Simulation summary

| crystal | space group | system | theory | remark | result |
|---|---|---|---|---|---|
| wurtzite GaN | P63mc | interstitial Ni, net spin 1 μB at charge +1 and 0 μB at charge 0 | r2SCAN | such energies were too low in their lab check | vertical emission energy for recombination of a conduction band electron with the defect in charge state +1 0.23 eV; optical ionization energy (vertical) for electron detrapping from charge 0 1.58 eV; vertical luminescence energy for valence-band hole capture, initial defect charge 0 0.78 eV; vertical absorption energy for exciting a valence band electron to the defect at charge +1 2.13 eV |
| diamond-cubic Ge | Fd-3m | vacancy of Ge next to interstitial F, net spin 0 μB at charge +1 and 1 μB at charge 0 | DD-r²SCAN | such values missed their lab check | vertical emission energy for recombination of a conduction band electron with the defect in charge state +1 0.58 eV; vertical absorption energy for exciting a valence band electron to the defect at charge +1 0.13 eV |
| diamond cubic elemental silicon | - | Y interstitial, overall spin moment 0 μB when the defect charge is +3, 1 μB when it is +2 | HSE06 | such energies were too low in their lab check | vertical emission energy for recombination of a conduction band electron with the defect in charge state +3 0.82 eV; optical ionization energy (vertical) for electron detrapping from charge +2 0.95 eV; vertical luminescence energy for valence-band hole capture, initial defect charge +2 0.19 eV; vertical absorption energy for exciting a valence band electron to the defect at charge +3 0.32 eV |
| monoclinic HfO2 | P21/c | Zr on Hf's site next to a vacancy of O, on the O site with 4 Hf neighbours at a mean 2.20 Å, net spin 1 μB at charge -1 and 0 μB at charge -2 | HSE06 | the spin is unsure; the host also self-traps holes; such energies were too low in their lab check | vertical luminescence energy for valence-band hole capture, initial defect charge -2 4.91 eV |
| beta-Si3N4 | P63/m | Fe on Si's site, net spin 5 μB at charge -1 and 4 μB at charge -2 | HSE06 | such energies were too low in their lab check | vertical emission energy for recombination of a conduction band electron with the defect in charge state -1 1.48 eV; optical ionization energy (vertical) for electron detrapping from charge -2 2.69 eV; vertical luminescence energy for valence-band hole capture, initial defect charge -2 3.08 eV; vertical absorption energy for exciting a valence band electron to the defect at charge -1 4.28 eV |
| monoclinic zirconium(IV) oxide | - | Te atom occupying an O lattice site, O site surrounded by 4 Zr atoms averaging 2.21 Å away, m<sub>tot</sub>(q = +5) = 1 μB, m<sub>tot</sub>(q = +4) = 0 μB, q = +4 not in its ground-state configuration | DD-r²SCAN | it has rearranged away from the named sites; one charge is never the lowest (negative U); an unsure charge correction; the host also self-traps holes; such values missed their lab check | vertical luminescence energy for valence-band hole capture, initial defect charge +4 0.77 eV; vertical absorption energy for exciting a valence band electron to the defect at charge +5 2.62 eV |
| A-type lanthanum sesquioxide | - | Mn atom occupying a La lattice site, overall spin moment 2 μB when the defect charge is +2, 3 μB when it is +1 | DD-r²SCAN | one charge is never the lowest (negative U); the host also self-traps holes; such values missed their lab check | vertical luminescence energy for valence-band hole capture, initial defect charge +1 0.30 eV; vertical absorption energy for exciting a valence band electron to the defect at charge +2 3.33 eV |
| 4H-carborundum | P6<sub>3</sub>mc, no. 186 | Rh interstitial, overall spin moment 1 μB when the defect charge is +2, 2 μB when it is +1 | DD-r²SCAN | the spin is unsure; such values missed their lab check | vertical emission energy for recombination of a conduction band electron with the defect in charge state +2 1.90 eV; optical ionization energy (vertical) for electron detrapping from charge +1 2.78 eV; vertical luminescence energy for valence-band hole capture, initial defect charge +1 0.72 eV; vertical absorption energy for exciting a valence band electron to the defect at charge +2 1.60 eV |
| zinc-blende SiGe | F-43m | Se on Si's site, an ordered alloy, net spin 0 μB at charge +2 and 1 μB at charge +1 | HISS | such values missed their lab check | vertical emission energy for recombination of a conduction band electron with the defect in charge state +2 0.67 eV; optical ionization energy (vertical) for electron detrapping from charge +1 0.73 eV; vertical luminescence energy for valence-band hole capture, initial defect charge +1 0.62 eV; vertical absorption energy for exciting a valence band electron to the defect at charge +2 0.68 eV |
| wurtzite aluminium nitride | P6<sub>3</sub>mc, no. 186 | missing Al atom, overall spin moment 2 μB when the defect charge is +1, 3 μB when it is 0 | DD-r²SCAN | may be a broken-symmetry spin state; such values missed their lab check | vertical emission energy for recombination of a conduction band electron with the defect in charge state +1 4.48 eV; optical ionization energy (vertical) for electron detrapping from charge 0 5.63 eV; vertical luminescence energy for valence-band hole capture, initial defect charge 0 1.02 eV; vertical absorption energy for exciting a valence band electron to the defect at charge +1 2.16 eV |
| InGaZnO4 | P2/m | Sn on Ga's site next to a vacancy of O, with its cations ordered, on the O site with 2 Ga + 2 Zn neighbours at a mean 1.99 Å, net spin 1 μB at charge +2 and 0 μB at charge +1 | DD-r²SCAN | one charge is never the lowest (negative U); the pair isn't bound at some charges; such values missed their lab check | vertical emission energy for recombination of a conduction band electron with the defect in charge state +2 1.31 eV; optical ionization energy (vertical) for electron detrapping from charge +1 3.51 eV; vertical luminescence energy for valence-band hole capture, initial defect charge +1 0.57 eV; vertical absorption energy for exciting a valence band electron to the defect at charge +2 2.78 eV |
| monoclinic gallium sesquioxide | - | C atom occupying an O lattice site, O site surrounded by 3 Ga atoms averaging 1.91 Å away, m<sub>tot</sub>(q = +3) = 1 μB, m<sub>tot</sub>(q = +2) = 0 μB, q = +3 not in its ground-state configuration | DD-r²SCAN | it has rearranged away from the named sites; one charge is never the lowest (negative U); the host also self-traps holes; such values missed their lab check | vertical luminescence energy for valence-band hole capture, initial defect charge +2 0.99 eV; vertical absorption energy for exciting a valence band electron to the defect at charge +3 4.00 eV |